LAK + Landauer transport run on Σ29 (520)[001] symmetric tilt grain boundary in fcc Cu (remark: the same calculation in r2SCAN missed its lab check) finished: specific resistance = 0.151 fΩ m², mean reflection coefficient for electrons = 14.8 %, areal Landauer conductance = 0.9774 ×10¹⁵ S/m²